Task: estimate the DFT (r2SCAN) result for rhombohedral AuCu2Sn3 (R-3).
Answer: density of states within about 0.4 eV of the Fermi level 0.313 states/eV per atom

Q: What does r2SCAN+D3(BJ) give for monoclinic Hf2TaSe6 (C2/m)?
A: The mean spacing of the layers is 6.355 Å.